BePt2Mg [P4/mmm] by r²SCAN => calculated band gap 0.00 eV
LiPH2 [P-421m] by r²SCAN+rVV10 => net magnetic moment 0.00 μB per atom
Sn3Y2La2Si [Amm2] by r²SCAN => calculated band gap 0.00 eV
Cs2S2O7 [C2] by HSE => calculated least direct gap 6.80 eV
Ta2BP [P63/mmc] by r²SCAN => volume 14.0 Å³ per atom
alpha-YSF [P4/nmm] by r²SCAN => formation energy -3.35 eV per atom
InCuPr2 [Fm-3m] by r²SCAN => formation energy -0.31 eV per atom
AuAlSiSe4 [I-4] by r²SCAN => volume 24.9 Å³ per atom
Tl3BrCl2 [P-3m1] by r²SCAN => volume 29.6 Å³ per atom
Ni2YKTe4 [P4mm] by r²SCAN+rVV10 => net magnetic moment 0.00 μB per atom
TaRbB2O6 [Pmn21] by r²SCAN => density 4.56 g/cm³, energy above competing phases -8 meV/atom, cohesive energy 6.59 eV/atom
PbLiIO6 [P-31c], temperature: 300 by Boltzmann equation in PET-MAD, on a structure that the potential relaxed and DFT didn't => mean lattice thermal conductivity at 300 K by the Boltzmann equation in a learned potential 9.08 W/(m K), lattice thermal conductivity in its best direction at 300 K by the Boltzmann equation in a learned potential 11.63 W/(m K), lattice thermal conductivity in its worst direction at 300 K by the Boltzmann equation in a learned potential 7.80 W/(m K), ratio of the best direction's lattice thermal conductivity to the worst's at 300 K by the Boltzmann equation in a learned potential 1.49, mean lattice thermal conductivity with one isotope of each element at 300 K by the Boltzmann equation in a learned potential 9.10 W/(m K), mean width of the phonons, as a share of their frequency, at 300 K by the Boltzmann equation in a learned potential 1.9 %
AgRb3O [Pm-3m] by HSE => calculated band gap 0.99 eV
BaTaTe3 [P63/mmc] by r²SCAN+rVV10 => width of the hyperbolic range of photon energy 0.00 eV, chroma C* 15, lightness L* 64, redness a* -2, yellowness b* 14, least plasma energy over polarisations 1.88 eV
MgGeP2O8 [C2/m], temperature: 300 by Boltzmann equation in PET-MAD (on a structure that the potential relaxed and DFT didn't) => mean lattice thermal conductivity at 300 K by the Boltzmann equation in a learned potential 8.60 W/(m K), lattice thermal conductivity in its best direction at 300 K by the Boltzmann equation in a learned potential 11.60 W/(m K), lattice thermal conductivity in its worst direction at 300 K by the Boltzmann equation in a learned potential 3.80 W/(m K), ratio of the best direction's lattice thermal conductivity to the worst's at 300 K by the Boltzmann equation in a learned potential 3.03, mean lattice thermal conductivity with one isotope of each element at 300 K by the Boltzmann equation in a learned potential 8.70 W/(m K), mean width of the phonons, as a share of their frequency, at 300 K by the Boltzmann equation in a learned potential 1.9 %
cesium lithium molybdate [Cm] by r²SCAN+rVV10 => lowest optical vibration at Γ 36 cm⁻¹, highest vibration at Γ, with the longitudinal shift 945 cm⁻¹, mean frequency of the polar vibrations 92 cm⁻¹
CdYbNa2Sb2 [Pmc21] by r²SCAN+rVV10 => net magnetic moment 0.00 μB per atom
Ga4GeSiS2 [I-4] by HSE => calculated least direct gap 1.92 eV
PtMgGe [F-43m], wavelength: 532, thickness: 10 by GGA-PBEsol => yellowness b* 45, chroma C* 45, share of sunlight that a flat surface absorbs 27 %, transmittance of daylight through a film 10 nm thick 60 %, width of the hyperbolic range of photon energy 0.00 eV, contrast of the reflectance between polarisations at 532 nm 0 points
CuIr4B2 [C2/m] by r²SCAN => volume 12.0 Å³ per atom
Na2TiSe2S [Imm2] by r²SCAN+rVV10 => volume 22.3 Å³ per atom
GaHgBSe4 [I-4] by r²SCAN+rVV10 => calculated least direct gap 1.55 eV
CuBO2 [I-42d] by r²SCAN => harmonic heat capacity per volume at 298 K by r2SCAN 3.25 MJ/(m³·K)
Ac2RaTe3S3 [C2/m] by r²SCAN+rVV10 => width of the clear window above the lowest plasmon 0.43 eV, width of the hyperbolic range of photon energy 2.22 eV, chroma C* 57, lightness L* 80, redness a* -7, yellowness b* 57
PbSc [I41/amd] by r²SCAN => formation energy -0.52 eV per atom
IrI2F2 [Cmmm] by rev-vdW-DF2 => formation energy -0.89 eV per atom
NaAsTe2 [Cc] by G₀W₀@r²SCAN => least direct gap by G0W0 from r2SCAN 1.62 eV, excess of the least direct gap over the band gap by G0W0 from r2SCAN 0.34 eV
KGaS2 [I-42d], gap: HSE06, wavelength: 1064, thickness: 500 by an independent-particle absorption spectrum (PBE, shifted to HSE06's gap) => calculated height of the onset of absorption above the band gap 0.06 eV, spread of the onset of absorption between polarisations 0.49 eV, absorption coefficient at 1064 nm 0.00 per μm, limiting solar efficiency of a film 500 nm thick 0.8 %, refractive index at 1064 nm 2.15, birefringence at 1064 nm 0.110
Zr2PH2 [P-3m1] by r²SCAN => formation energy -0.98 eV per atom
ZrBa2Se4 [P42/ncm] by r²SCAN+rVV10 => density 5.16 g/cm³, energy above competing phases 43 meV/atom, cohesive energy 5.09 eV/atom
MnCoAs [Pnma] by r²SCAN => root-mean-square Fermi velocity 1.89 10⁵ m/s, excess of the majority spin's squared plasma frequency over the minority's 0.2 eV²
ZnLi2Si2 [I41/amd] by r²SCAN => density 3.03 g/cm³, energy above competing phases 60 meV/atom, cohesive energy 2.99 eV/atom, states at Fermi level 0.06 per eV per atom